Computed values

According to r²SCAN, WMoCo$_{2}$P$_{4}$ [P$\bar{6}$m2] has an interband ε2 (3 eV) of 17 and an interband ε2 (5 eV) of 13. At the r²SCAN level, K$_{6}$(SeO$_{5}$)(SeO$_{4}$) [P4$_{1}$2$_{1}$2] shows a volume of 16.9 Å³/atom. According to r²SCAN, Y6CSe3S2 [C2/m] has a colour CIELAB (L*) of 54, a colour CIELAB (a*) of 28, a colour CIELAB (b*) of 4 and a colour CIELAB (C*) of 28. According to r²SCAN, Sr$_{3}$B$_{2}$N$_{4}$ [Immm] has a quadrupole coupling size (N) of 0.923 MHz and a highest NQR line (N) of 0.753 MHz. At the r²SCAN+rVV10 shifted to the HSE06 gap level, Ca$_{2}$ErPaSb$_{4}$ [P2/m] shows a refractive index at 589 nm (perpendicular to the bc plane) of 3.33, a refractive index at 589 nm (along b) of 3.61 and a refractive index at 589 nm (along c) of 3.38. According to r²SCAN+rVV10, Ta$_{5}$Se$_{2}$ [I4/mmm] has a states at the Fermi level of 0.59 per eV per atom. At the HSE06 level, YWO$_{4}$ [Cmmm] shows a theoretical least direct gap of 2.32 eV. According to r²SCAN, TaV$_{5}$Rh$_{2}$ [P$\bar{4}$m2] (remark: metallic, and in good metals electrons carry most of the heat) has an electronic thermal conductivity by Wiedemann Franz at 300 K (PBEsol) of 22 W/(m K), a bulk over shear modulus of 2.06, a longitudinal sound speed of 6.35 km/s, a transverse sound speed of 3.45 km/s, a mean sound speed of 3.84 km/s, a Debye temperature of 475 K and a minimum lattice thermal conductivity of 1.3 W/(m K). According to r²SCAN, SrCuZn$_{2}$Al [Imm2] has a colour CIELAB (L*) of 87, a colour CIELAB (a*) of -2, a colour CIELAB (b*) of 6 and a colour CIELAB (C*) of 6. At the r²SCAN+U level, Tutton salt K$_{2}$Co(SO$_{4}$)$_{2}$·6H$_{2}$O shows an electrons per atom (filled shells, K 3p) of 6.0, a band centre from the valence band top (filled shells, K 3p) of -11.75 eV, an electrons per atom (filled shells, Co 3d) of 7.2, a band centre from the valence band top (filled shells, Co 3d) of -1.91 eV, an electrons per atom (filled shells, H 1s) of 0.4 and a band centre from the valence band top (filled shells, H 1s) of -7.61 eV. At the r²SCAN level, CaAu$_{2}$Ge [Cmcm] shows a quadrupole coupling size (Ge) of 15.7 MHz and a highest NQR line (Ge) of 2.47 MHz. According to r²SCAN, TmCoIn$_{5}$ [P4/mmm] has a colour CIELAB (L*) of 84, a colour CIELAB (a*) of -5, a colour CIELAB (b*) of 2 and a colour CIELAB (C*) of 5. At the r²SCAN level, LaCu$_{2}$Si [P6$_{3}$/mmc] shows a volume of 18.6 Å³/atom. At the r²SCAN level, Zn$_{2}$SnSiP$_{4}$ [I$\bar{4}$] shows a theoretical least direct gap with spin-orbit coupling of 1.74 eV. According to r²SCAN shifted to the HSE06 gap + spin-orbit coupling, potassium iodide [Fm$\bar{3}$m] has an onset of direct absorption at 10 per μm of 5.76 eV, a direct absorption at 589 nm of 0.00 per μm and an efficiency of an ideal solar cell 0.5 μm thick by direct absorption of 0.0 %. According to r²SCAN+U, Na$_{2}$CoU$_{2}$(C$_{2}$O$_{4}$)$_{6}$·4H$_{2}$O [P$\bar{1}$] has an electrons per atom (filled shells, Co 3d) of 7.2, a band centre from the valence band top (filled shells, Co 3d) of -2.65 eV, an electrons per atom (filled shells, U 6d) of 1.4, a band centre from the valence band top (filled shells, U 6d) of -5.72 eV, an electrons per atom (filled shells, U 5f) of 2.6 and a band centre from the valence band top (filled shells, U 5f) of -0.72 eV. According to r²SCAN, TiTa$_{4}$W [C2/m] has an interband ε2 (0.5 eV) of 119, an interband ε2 (0.75 eV) of 70, an interband ε2 (1 eV) of 41, an interband ε2 (1.25 eV) of 23, an interband ε2 (1.5 eV) of 15 and an interband ε2 (2 eV) of 13. According to HSE06, C$_{26}$H$_{24}$N$_{6}$O$_{8}$ [P$\bar{1}$] has a theoretical band gap of 3.31 eV. At the r²SCAN level, ScRh$_{5}$Zn$_{4}$ [P4/mmm] shows a states at the Fermi level per eV per atom of its element (Sc 3d) of 0.19, a states at the Fermi level per eV per atom of its element (Rh 4d) of 0.56 and a states at the Fermi level per eV per atom of its element (Zn 3d) of 0.018. According to r²SCAN, PtAu$_{3}$Sn$_{6}$ [P2$_{1}$/c] has a plasma frequency of 3.79 eV, a rms Fermi velocity of 6.10 ×10⁵ m/s, a resistivity times mean free path of 22.2 ×10⁻¹⁶ Ω m², a lowest plasma frequency of 3.64 eV, a highest plasma frequency of 4.07 eV and a resistivity times mean free path along best axis of 20.2 ×10⁻¹⁶ Ω m². According to r²SCAN, CsSiB$_{3}$O$_{7}$ [Pna2$_{1}$] has an electrons per atom (filled shells, Cs 5p) of 6.0, a band centre from the valence band top (filled shells, Cs 5p) of -5.67 eV, an electrons per atom (filled shells, Si 3p) of 0.9, a band centre from the valence band top (filled shells, Si 3p) of -4.77 eV, an electrons per atom (filled shells, B 2p) of 1.1 and a band centre from the valence band top (filled shells, B 2p) of -5.02 eV. According to r²SCAN+rVV10, CdPSe$_{2}$S [C2/m] has a hole density of states mass of 1.9 m_e, an effective density of valence states at 300 K of 6.7e+19 per cm³ and a distance to the next valence band of 0.23 eV. According to r²SCAN, Ta$_{2}$Nb$_{5}$V [I4/mmm] has a field gradient Vzz (V) of 0.89 ×10²¹ V/m², a field gradient's asymmetry (V) of 0.07, a quadrupole coupling size (V) of 1.12 MHz and a highest NQR line (V) of 0.240 MHz. At the r²SCAN level, ScMoO$_{4}$Cl [P4/nmm] shows a nearest neighbours (Mo–O) of 1.76 Å, a nearest neighbours (Sc–O) of 2.07 Å and a nearest neighbours (Sc–Cl) of 2.46 Å.